According to RPBE on rescaled r²SCAN geometries, P bound to the Ni vacancy in NiSi (Pnma) (5 Ni and 3 Si around P, with one Si hop giving V_Si + Si_Ni) (remark: not checked against measurements) has a binding energy of interstitial P to the vacancy (positive if they attract, without zero-point energy) of 1.74 eV and a binding energy of interstitial P to the vacancy (positive if they attract, with zero-point energy from r2SCAN) of 1.75 eV. At the RPBE on rescaled r²SCAN geometries level, the P–vacancy complex in Mo (Im-3m) (P adjacent to 14 Mo) (remark: not checked against measurements) shows a binding energy of interstitial P to the vacancy (positive if they attract, without zero-point energy) of 6.37 eV and a binding energy of interstitial P to the vacancy (positive if they attract, with zero-point energy from r2SCAN) of 6.43 eV. According to RPBE on rescaled r²SCAN geometries, the P–vacancy complex in Cu (Fm-3m) (P adjacent to 12 Cu) (remark: not checked against measurements) has a binding energy of interstitial P to the vacancy (positive if they attract, without zero-point energy) of 2.82 eV and a binding energy of interstitial P to the vacancy (positive if they attract, with zero-point energy from r2SCAN) of 2.85 eV.